Calculated properties

Ti4Ta2In3N3 (space group C2/c) | r2SCAN | In 5p electron count per atom (filled states): 2.3 | occupied In 5p band centre relative to E<sub>F</sub>: -3.64 eV | N 2p electron count per atom (filled states): 4.1 | occupied N 2p band centre relative to E<sub>F</sub>: -6.30 eV
La-Sn compound La<sub>5</sub>Sn<sub>4</sub> (space group Pnma) | r2SCAN | Sn 5p electron count per atom (filled states): 3.0 | occupied Sn 5p band centre relative to E<sub>F</sub>: -1.59 eV
Sc3PdSi2 (space group Pnma) | r2SCAN | Sc 3d electron count per atom (filled states): 1.8 | occupied Sc 3d band centre relative to E<sub>F</sub>: -1.92 eV | Pd 4d electron count per atom (filled states): 9.2 | occupied Pd 4d band centre relative to E<sub>F</sub>: -4.19 eV | Si 3p electron count per atom (filled states): 3.4 | occupied Si 3p band centre relative to E<sub>F</sub>: -2.51 eV
Ti<sub>2</sub>Fe<sub>2</sub>Ir<sub>2</sub>ZnAl (space group P-4m2) | r2SCAN | Zn 3d electron count per atom (filled states): 9.9 | occupied Zn 3d band centre relative to E<sub>F</sub>: -7.11 eV | Al 3p electron count per atom (filled states): 2.5 | occupied Al 3p band centre relative to E<sub>F</sub>: -3.72 eV
Ti-Nb-Ga compound Ti<sub>2</sub>NbGa<sub>3</sub> (space group Cmmm) | r2SCAN | Ga 4p electron count per atom (filled states): 2.3 | occupied Ga 4p band centre relative to E<sub>F</sub>: -3.43 eV
Fe-Ni-Ga compound Fe<sub>2</sub>Ni<sub>9</sub>Ga (space group P4/mmm) | r2SCAN | Ga 4p electron count per atom (filled states): 2.6 | occupied Ga 4p band centre relative to E<sub>F</sub>: -4.42 eV
NbSe2 (space group P63mc) | r²SCAN+rVV10 | Nb 4d electron count per atom (filled states): 4.1 | Se 4p electron count per atom (filled states): 4.3 | occupied Se 4p band centre relative to E<sub>F</sub>: -3.04 eV
MgSnP2O7 (space group P-1) | r2SCAN | O 2p electron count per atom (filled states): 5.1 | occupied O 2p band centre relative to the VBM: -4.46 eV
Ba-Ag-Al compound Ba<sub>3</sub>Ag<sub>4</sub>Al<sub>2</sub> (space group C2/m) | r2SCAN | Ba 5p electron count per atom (filled states): 6.0 | occupied Ba 5p band centre relative to E<sub>F</sub>: -14.13 eV | Ag 4d electron count per atom (filled states): 9.8 | occupied Ag 4d band centre relative to E<sub>F</sub>: -5.08 eV | Al 3p electron count per atom (filled states): 2.8 | occupied Al 3p band centre relative to E<sub>F</sub>: -1.83 eV
Sc<sub>2</sub>V<sub>4</sub>Si<sub>5</sub> (scandium vanadium silicide) (space group Ibam) | r2SCAN | Sc 3d electron count per atom (filled states): 2.1 | occupied Sc 3d band centre relative to E<sub>F</sub>: -2.11 eV | V 3d electron count per atom (filled states): 4.1 | occupied V 3d band centre relative to E<sub>F</sub>: -1.73 eV | Si 3p electron count per atom (filled states): 3.0 | occupied Si 3p band centre relative to E<sub>F</sub>: -3.36 eV
Ca<sub>2</sub>RhGe<sub>2</sub> (calcium rhodium germanide) (space group C2/m) | r2SCAN | Rh 4d electron count per atom (filled states): 8.5 | occupied Rh 4d band centre relative to E<sub>F</sub>: -2.57 eV | Ge 4s electron count per atom (filled states): 1.6 | occupied Ge 4s band centre relative to E<sub>F</sub>: -8.51 eV | Ge 4p electron count per atom (filled states): 3.4 | occupied Ge 4p band centre relative to E<sub>F</sub>: -2.43 eV
V<sub>4</sub>GeC<sub>2</sub> (space group R-3m) | r2SCAN | C 2p electron count per atom (filled states): 3.3 | occupied C 2p band centre relative to E<sub>F</sub>: -4.57 eV